First-principles data

With optB88-vdW on rev-vdW-DF2 geometries, we obtain for an ordered monolayer of the carboxylic acid C8H8O2 (R-COOH → RCOO* + ½ H2, R = benzyl) on clean Al(111) (molecular coverage 4.84 nm⁻², 2 per periodic cell) (remark: this kind of calculation missed its lab check; such changes were mostly too negative; noisy by about 0.05 eV; a thicker slab binds a little more weakly) a WF shift vs. uncoated substrate of -1.40 eV.
With HSE06 on r²SCAN geometries, we obtain for an O atom (bonded to 1 In and 2 Ga; 2.91 Å from the defect) (the higher in coupling of 2 such) at an O vacancy (charge +2; the missing O was bonded to 1 In and 2 Ga; nearest metals In at 1.9 Å, Ga at 2.0 Å, Ga at 2.6 Å, Ga at 2.7 Å and In at 3.3 Å) in a-InGaO (In:Ga = 1:5) (remark: such values missed their lab check; a learned potential made the glass; includes a lasting rearrangement of the glass) a ¹⁷O quadrupole coupling C_Q (eQV_zz/h) of 5.37 MHz.
With r²SCAN+rVV10, we obtain for Ni adsorbed on free-standing single-layer 2H-MoS2 with 2% biaxial compressive strain (remark: not checked against measurements) a binding energy of the free neutral atom to the sheet (positive if bound) of 3.19 eV.
With RPBE, we obtain for Sn substituting for Al at the Σ3 (111)[1-10] symmetric tilt grain boundary in RuAl with the CsCl structure (solute coverage of one atom per 0.62 nm²) (remark: not checked against measurements) a minimum segregation energy over all sites, relative to a substitutional site in bulk RuAl (negative if bound) of -0.29 eV.
Calculations on tantalum interstitial in amorphous Si3N4 (in the +3 charge state, mean over the most stable site of each cell) with DFT-r2SCAN (remark: a learned potential made the glass; the guest binds to a flaw of the glass in some cells) yield an atoms-in-molecules (AIM) charge on Ta of 2.37 e and a total spin moment of the cell of 0.0 μ_B.
Calculations on perovskite BaTiO3 with 1 Mg for Ti and 1 O vacancy in 8 formula units (lowest arrangement found, stress-free, space group Cm, pseudocubic axes a ≤ b ≤ c, single domain at 0 K and fixed strain) with r²SCAN+rVV10 with PBEsol's Born charges and ε∞ (remark: this method missed its lab check; seems to include a switch that may be irreversible; the cell is polar, so this may be a frozen ferroelectric's response) yield an εr along b between E = −1 and +1 MV/cm of 181, an induced polarization along b at 1 MV/cm (stiffer sense) of 5.07 μC cm⁻², an energy stored per unit volume in a 1 MV/cm field along the stiffer of the ±b directions of 2.26 J/cm³, an induced polarization ΔP at E = 1 MV/cm in the more polarizable sense of b of 26.75 μC cm⁻² and a dielectric energy density at 1 MV/cm applied in the more easily polarised sense of the b axis of 2.49 J/cm³.
With HISS, we obtain for the H_i–Ca_Ga pair in β-Ga2O3 (6-fold O-coordinated Ga site, mean distance 2.00 Å, total magnetic moment 1 μB for q = +1 and 0 μB for q = 0) a mass-weighted structural difference ΔQ = (Σ mi ΔR_i²)^½ between charge states +1 and 0 of 3.00 amu^½ Å and a largest atomic displacement between the +1 and 0 charge states of 0.24 Å.
With PBE0-D3(BJ)//ωB97X-D3(BJ), we obtain for the gas-phase dissociation ZrH(iPr)3 → ZrH(iPr)2 + iPr (remark: not checked against measurements) a bond cleavage energy at 0 K of 2.65 eV.
With HSE06-D3//r²SCAN+rVV10, we obtain for MoO2Cl2 adsorbed on AlN(10-10) with one NH2 on each top Al and one H on each top N (non-dissociative adsorption, θ = 1.08 nm⁻²) (remark: not checked against measurements) an energy of adsorption, negative when adsorption is favorable of -1.83 eV.
Calculations on the band of the rock of CH3 bonded to two Ru (the lower in wavenumber of 2 such; one mode per cell) at the reacting site after the step AlMe3 → AlMe2* + Me* on clean Ru(0001) (A_cell = 1.0 nm²) with rev-vdW-DF2 (remark: not checked against measurements; the product may have lower forms) yield an integrated IR absorption intensity per cell, polarised along the surface normal of 0.0 km/mol.
With r²SCAN-D4/SMD//B3LYP-D4, we obtain for the aqueous cleavage of the Si-O bond of SiH(CH3)2-OSiH3 (a cluster model of a silylated oxide or low-k film) by HF with H3O⁺ (3 further explicit waters, etchant at 1 mol/L, its parts already together, direct path with no adduct) (remark: this method missed its lab check; the change with temperature is unreliable) a common logarithm of the transition-state theory (TST) rate per bond per second with 1 molar pre-associated etchant at 80 °C of 0.9.
Calculations on an initially uncovered monoclinic-phase HfO2 (-111) facet following adsorption of 3.1 HCl per square nanometre (A = 1.31 nm² per surface cell) with r²SCAN+rVV10 (remark: a rebuilt layer, which a real surface needn't reach) yield a valence band maximum of the slab's upper half relative to vacuum of -7.37 eV and a conduction band edge of the slab's upper half on the absolute (vacuum) scale of -2.66 eV.
With PBEsol on r²SCAN geometries, we obtain for La diffusion by exchange with a vacancy in Mo (Im-3m) (replacing molybdenum, with a molybdenum-site vacancy as its partner) (remark: not checked against measurements) a migration barrier in all three dimensions of 2.24 eV, a highest saddle-point energy for solute jumps, relative to the most stable solute–vacancy pair of 2.24 eV and a solute–vacancy binding energy (positive = attractive) of 1.31 eV.
Calculations on the surface reaction CH3C(CH3)NCCH2(a) → CH3CCH3(a) + CH2CN(a) on NiSi(010) terminated by both Ni and Si atoms (cell with b < a < c) with harmonic transition-state theory on optB88-vdW//rev-vdW-DF2 (remark: the same calculation in rev-vdW-DF2 missed its lab check on barriers) yield a 200 °C forward rate constant, log10(k/s⁻¹) of 2.0, a 300 °C forward rate constant, log10(k/s⁻¹) of 4.1, a 400 °C forward rate constant, log10(k/s⁻¹) of 5.6 and a log10 kb (s⁻¹ per site, unit coverages) at 300 °C of 1.7.
Calculations on Sr-Ge co-doped h-BN-like GaN (12.5% Sr, 12.5% Ge of cation sites), constrained to be planar (fully relaxed Ga36Sr6Ge6N48 supercell, one special quasi-random structure) with HSE06 on r²SCAN+rVV10 geometries (remark: not checked against measurements) yield a valence band edge relative to the wurtzite VBM, with levels aligned at the anions of -0.27 eV and a CBM offset from the wurtzite phase with alignment at the anions of -0.13 eV.
With RPBE//r²SCAN+rVV10, we obtain for the etch step (*Ge)2(*SiCl)SiCl + Cl(g) → (*Ge)2SiCl2 + *SiCl• (Cl• breaking the Si-Si dimer bond; Ge in place of two of the site's Si neighbours) on Si(100)-(2×1) surface with every surface dimer terminated by one Cl per atom (A = 1.18 nm² per surface cell) (remark: r2SCAN+rVV10 missed its lab check on barriers; a structure isn't fully relaxed; its electronic state is in doubt; other bonds change too; semilocal DFT tends to lower or remove radicals' barriers; the etchant has already bound at the start; the path was followed in a higher electronic state; the saddle may be that of another motion) an Ea from an intermediate of 0.22 eV.